DFT results

- orthorhombic strontium orthostannate in Cmce, -2% biaxial strain parallel to (100): DFT-r2SCAN minimum optical phonon frequency ω_min at the Γ point (imaginary modes negative) -25.43 cm-1
- Hg2Mg4SeTe5 in P3m1, +0.8% uniaxial strain along [11-20]: DFT-r2SCAN minimum optical phonon frequency ω_min at the Γ point (imaginary modes negative) 15.85 cm-1
- cubic hafnium(IV) nitride: DFT-PBEsol minimum optical phonon frequency ω_min at the Γ point (imaginary modes negative) 100.4 cm-1, birefringence Δn (ne − no) 0.000
- L12 Fe₃Ga: DFT (LDA) minimum optical phonon frequency ω_min at the Γ point (imaginary modes negative) 195.9 cm-1
- orthorhombic Al₄NP₃ in Amm2, under 12 GPa: DFT-r2SCAN minimum optical phonon frequency ω_min at the Γ point (imaginary modes negative) 83.46 cm-1
- rhombohedral Ag₆P₂O₆SeS in R3: DFT-PBEsol minimum optical phonon frequency ω_min at the Γ point (imaginary modes negative) 35.78 cm-1
- rhombohedral TiV₂MoO₆ in R3, +2.4% biaxial strain parallel to (112̄0): DFT-r2SCAN (remark: doubtful) minimum optical phonon frequency ω_min at the Γ point (imaginary modes negative) 176.4 cm-1
- trigonal CdPb₅Se₃Te₃ in P3m1: DFT-PBEsol minimum optical phonon frequency ω_min at the Γ point (imaginary modes negative) 17.08 cm-1